crystal	space group	case	method	result
Mg2ZnO3	P-3m1	-0.5% biaxial strain in the (11-20) plane	DFT-PBEsol	out-of-plane strain ε_⊥ for the (11-20) orientation 0.301 %
Mo6LiS8	R-3	-	DFT-PBE	V/N 18.4 Å^3/atom
Ru	-	+2% biaxial strain in the (0001) plane	DFT-PBEsol	out-of-plane strain ε_⊥ for the (0001) orientation -1.115 %
trigonal ordered Mg0.5Zn0.5S0.5Se0.5	No. 156	at 3 GPa	DFT-PBEsol	hole effective mass (harmonic mean over directions) 0.397 mₑ